Simulation summary

* wurtzite AlN (P6_3mc), Ti–Zr complex (Ti_{Al}–Zr_{Al}), charge -1, spin 1/2, about Cs symmetry, nucleus: Al with 4 N at 1.80 to 1.91 Å, 3.19 Å from the atom with the most spin, mean of 2 alike: DD-PBE0 on HSE06 geometries (remark: the ground state is unsure; the isotropic part lacks core polarization) a_iso(²⁷Al) 22.8 MHz, b(²⁷Al) = (A∥ − A_iso)/2 1.45 MHz
* α-Al2O3 (R-3c), Ca–Zr complex (Ca_{Al}–Zr_{Al}), charge -1, spin 1/2, about C3 symmetry, nucleus: Al with 6 O at 1.81 to 2.00 Å, 2.89 Å from the atom with the most spin, mean of 3 alike: r2SCAN on HSE06 geometries (remark: the isotropic part lacks core polarization) a_iso(²⁷Al) 6.85 MHz, b(²⁷Al) = (A∥ − A_iso)/2 0.49 MHz